According to HSE06 ΔSCF on r2SCAN+rVV10 geometries, a surface O atom (bonded to H and Si, and to Sc of the adsorbate; 0.2 Å above the adsorbate-free surface's top heavy atom) beside intact adsorbed ScCp3 on α-cristobalite SiO2(101) with 4.9 single silanols per nm² (coverage 0.61 per nm²) (remark: its lab check passed, but had no case like this; partly dissociated, with a bond stretched by over 18%) has a BE(O 1s) relative to E_vac of the surface prior to adsorption (single-line experimental calibration) of 538.93 eV and an O 1s binding energy shift relative to the substrate peak of 0.98 eV.